Calculated properties

A Ga atom (with a share of the trapped electrons; neighbours O at 1.77, 1.83 and 1.84 Å; nearest metal Zn at 2.75 Å; 1.71 Å from the defect) at an O vacancy (charge 0; the missing O was bonded to 1 In, 1 Ga and 1 Zn; nearest metals In at 1.6 Å, Ga at 1.7 Å, Zn at 1.8 Å, In at 3.7 Å and Zn at 4.0 Å) in reduced-density amorphous InGaZnO$_{4}$ (ρ = 4.75 g cm⁻³) was studied in r²SCAN (remark: a learned potential made the glass), where its additional s electron count in the atom's sphere compared with its defect-free value equals 0.05.

Within r²SCAN, an In atom (with a share of the trapped electrons; neighbours O at 2.11, 2.13 and 2.18 Å; nearest metal In at 2.87 Å; 6.32 Å from the defect) at interstitial H (charge -1; as a hydroxyl; nearest metals Ga at 2.6 Å, In at 2.6 Å, Ga at 2.6 Å, In at 2.7 Å and Ga at 3.1 Å) in a-InGaZnO (In:Ga:Zn = 2:2:1) (remark: a learned potential made the glass; it may ionize in a larger cell; metals trap two of the electrons, and in HSE06 such forms are almost never as stable as charge +1) is found to have an additional s electron count in the atom's sphere compared with its defect-free value of 0.15.

Within r²SCAN, a Ga atom (with a share of the trapped electrons; neighbours O at 1.88, 1.92 and 1.96 Å; nearest metal In at 2.78 Å; 1.61 Å from the defect) at an O vacancy (charge 0; the missing O was bonded to 2 In and 1 Ga; nearest metals Ga at 1.6 Å, In at 2.0 Å, In at 2.6 Å, In at 2.9 Å and In at 3.7 Å) in In-Ga-O in the amorphous phase (In:Ga at. ratio 3:1) (remark: a learned potential made the glass) is found to have an additional s electron count in the atom's sphere compared with its defect-free value of 0.11.

Within r²SCAN, an In atom (with a share of the trapped electrons; neighbours O at 2.10, 2.20, 2.30 and 2.42 Å; nearest metal Zn at 2.58 Å; 3.84 Å from the defect) at interstitial H (charge -1; as a hydroxyl; nearest metals Zn at 2.4 Å, Zn at 2.5 Å, Ga at 2.5 Å, Ga at 2.8 Å and In at 3.2 Å) in amorphous In-Ga-Zn oxide (In:Ga:Zn = 1:1:4) (remark: a learned potential made the glass; it may ionize in a larger cell; metals trap two of the electrons, and in HSE06 such forms are almost never as stable as charge +1; includes a lasting rearrangement of the glass) is found to have an additional s electron count in the atom's sphere compared with its defect-free value of 0.14.

Within r²SCAN, a Ga atom (with a share of the trapped electrons; neighbours O at 1.86, 1.92 and 1.96 Å; nearest metal Ga at 2.49 Å; 1.59 Å from the defect) at an O vacancy (charge 0; the missing O was bonded to 3 Ga; nearest metals Ga at 1.6 Å, Ga at 1.6 Å, Ga at 1.9 Å, Ga at 3.4 Å and Ga at 3.5 Å) in amorphous-phase Ga$_{2}$O$_{3}$ (remark: a learned potential made the glass) is found to have an additional s electron count in the atom's sphere compared with its defect-free value of 0.09.